First-principles data

We ran r2SCAN+rVV10 on YCu5(0001) on an AlSb(111)B substrate, coincidence cell 2 (remark: this method failed a lab check: work of separation) and found that its ideal work of separation (W_sep) is 2.22 J/m2.